Simulation summary

hexagonal WCo7 in P-6m2, no. 187 by r2SCAN → high-frequency edge of the phonon DOS 295 1/cm, average phonon frequency ⟨ω⟩ 195 1/cm, Debye temperature ΘD based on the mean phonon frequency ⟨ω⟩ 375 K, largest phonon band gap 0 1/cm, zero-point vibrational energy 36.3 meV atom⁻¹, specific heat at constant volume at 298 K 0.309 J/(g K)
triclinic AgCo2F6 in P-1, no. 2 by r2SCAN+U (remark: may be too low, without LO-TO splitting) → high-frequency edge of the phonon DOS 444 1/cm
Li2(OH)I in Pnma by r2SCAN → high-frequency edge of the phonon DOS 3700 1/cm, highest long-wavelength LO phonon frequency ωLO 3700 1/cm, average phonon frequency ⟨ω⟩ 558 1/cm, Debye temperature ΘD based on the mean phonon frequency ⟨ω⟩ 1071 K, largest phonon band gap 2895 1/cm, zero-point vibrational energy 103.8 meV atom⁻¹
BiMnInO6 in P-31c by r2SCAN+U → high-frequency edge of the phonon DOS 679 1/cm, average phonon frequency ⟨ω⟩ 369 1/cm, Debye temperature ΘD based on the mean phonon frequency ⟨ω⟩ 708 K, largest phonon band gap 57 1/cm, zero-point vibrational energy 68.6 meV atom⁻¹, specific heat at constant volume at 298 K 0.356 J/(g K)